First-principles data

Cr3SeI6Br in P3m1, trigonal by r2SCAN+SOC => selenium orbital moment m_orb for S ∥ c 0.010 μ_B, bromine orbital moment m_orb for S ∥ c 0.002 μ_B, m_orb(Se) for M ∥ a 0.013 μ_B, m_orb(Br) for M ∥ a 0.002 μ_B
FeNi3Zn2 in P4/mmm, tetragonal by r2SCAN+SOC => iron orbital moment m_orb for S ∥ c 0.060 μ_B, m_orb(Fe) for M ∥ a 0.049 μ_B